Within DFT (r2SCAN), oxygen vacancy (V_O) in amorphous InGaZnO4 quenched at 270 K/ps (EF at CBM, ½O2 as reference state, 168-atom structure no. 5) (remark: a learned potential made the glass; not checked against measurements; corrected for the glass's own relaxation; a lower path may be missing) is found to have a lowest formation energy plus long-range migration barrier (charge +2) of 3.10 eV.